[MACE-MPA-0 (machine-learned potential)] CdZn₄S₅ [R3m, #160]: volume = 21.3 Å³ per atom
[DFT (PBE)] Ge₁₁Si [P1, #1]: lattice constant a = 4.064 Å, lattice constant b = 7.013 Å, lattice constant c = 10.72 Å
[DFT (PBEsol)] Ga₂Al₃Sb₅ (100) [C2, #5], 19.4 Å film: ionization potential = 4.62 eV
[DFT-LDA] Zn₅S₃Se₂ (112̄0) [R3m, #160], 7.7 Å film (remark: doubtful: it includes the strain energy of another functional's geometry): surface energy = 0.64 J/m²